Computed values

At the one-shot HSE06 on r2SCAN+rVV10 orbitals and geometries level, a free-standing (100) slab of antipolar orthorhombic (Pbca) Hf0.5Zr0.5O2 with 6 cation layers (indices defined for lattice constants 10.0, 5.2, 5.1 Å, hafnium and zirconium occupying alternate planes, double-sided adsorption with 3 H2O per side in a 27 Å² cell) (remark: not checked against measurements; some molecules are loosely bound and turn easily; sensitive to the arrangement of H; the k-mesh can miss a band edge) shows a mean electron affinity χ of the two faces, referenced to the bulk conduction band minimum of 1.56 eV. At the one-shot HSE06 on r2SCAN+rVV10 orbitals and geometries level, an unsupported (100) nanosheet comprising 4 cationic layers of orthorhombic Pca21-HfO2 (polar axis ∥ c, double-sided H2O adsorption at 2 per 25 Å² per face) (remark: not checked against measurements; sensitive to the arrangement of H; the k-mesh can miss a band edge) shows a mean electron affinity χ of the two faces, referenced to the bulk conduction band minimum of 0.74 eV.